At the DFT (PBE) level, Ta2NbVO10 (Pm, monoclinic) ((001) plane strained biaxially by -0.8%) (remark: doubtful) shows an electron effective mass m* of 1.76 m₀.
According to revPBE, wurtzite cadmium sulfide (P6_3mc, hexagonal) (initialized in the wurtzite phase) (remark: doubtful: it includes the strain energy of another functional's geometry) has a total energy with respect to the P63mc structure of -0.88 meV per atom.
At the r2SCAN+D3(BJ) level, In2TeSe (R3m, rhombohedral) shows a theoretical Eg (direct) of 0.530 eV.
At the DFT (PBE) level, Cr2SeTe (P-6m2, hexagonal) shows a crystallographic density Dx of 6.039 g/cm3, a mean nearest-neighbour distance of 2.752 Å, a lattice parameter a of 3.954 Å, a lattice parameter c of 6.308 Å and an average nearest-neighbor distance at the 8-coordinate Cr site of 2.870 Å.